formula; symmetry; system; method; result
GaIn4PSb4; No. 8; (010) biaxial strain, ε∥ = +2%, ε⊥ = 0; r2SCAN; "energy relative to the unstrained cell 8.424 meV/atom; mean in-plane stress, positive in tension 2.117 GPa"
Bi2Te2Se; -; sheet, -0.8% biaxial strain in its plane; LDA; "energy relative to the unstrained cell 1.260 meV/atom; mean in-plane stress, positive in tension -0.669 N/m"
CoCuNi2; No. 160; -1.2% [11-20] uniaxial strain; EAM (force field); "energy relative to the unstrained cell 1.092 meV/atom; uniaxial stress, positive in tension -2.672 GPa"
TaNb2WC4; Pmm2; +1.5% biaxial strain in the (001) plane; MACE-MPA-0 (machine-learned potential); "energy relative to the unstrained cell 9.015 meV/atom; mean in-plane stress, positive in tension 8.372 GPa"
high quartz (silicon dioxide); -; +1% [0001] uniaxial strain; WC; "energy relative to the unstrained cell 0.438 meV/atom; uniaxial stress, positive in tension 1.038 GPa"
boron nitride (BN); No. 187; -1.5% [11-20] uniaxial strain; LDA; "energy relative to the unstrained cell 5.397 meV/atom; uniaxial stress, positive in tension -13.35 GPa"
CoNi3Al4; Im-3m; +1% biaxial strain in the (001) plane, other dimensions held; MEAM (force field); "energy relative to the unstrained cell 2.228 meV/atom; mean in-plane stress, positive in tension 2.921 GPa"
HfS4Sn; No. 10; +3% biaxial strain parallel to (100); r2SCAN+rVV10; "energy relative to the unstrained cell 18.97 meV/atom; mean in-plane stress, positive in tension 4.324 GPa"
O3PdSr2; No. 71; -1% [001] uniaxial strain; WC; "energy relative to the unstrained cell 1.271 meV/atom; uniaxial stress, positive in tension -2.773 GPa"
hafnium diselenide (HfSe2); No. 14; -1% biaxial strain parallel to (100); PET-OMAD-S (machine-learned potential); "energy relative to the unstrained cell 1.787 meV/atom; mean in-plane stress, positive in tension -1.223 GPa"
Al3GaO6; No. 148; +2% biaxial strain parallel to (0001); LDA; "energy relative to the unstrained cell 12.10 meV/atom; mean in-plane stress, positive in tension 10.25 GPa"
NbO3Sr; No. 62; +2.4% [010]/[100] shear strain; CHGNet 0.3.0 (machine-learned potential); "energy relative to the unstrained cell 0.980 meV/atom; shear stress 0.937 GPa"